Simulation summary

RPBE predicts that in-plane diffusion of O in the Σ3 (111)/[1-10] symmetric tilt GB of BCC Ta (remark: the same calculation in r2SCAN missed its lab check) has an energy difference between substitutional O and the most stable state of O there of 0.46 eV and an energy of O in the interstitial position above its ground-state configuration there of 0.00 eV.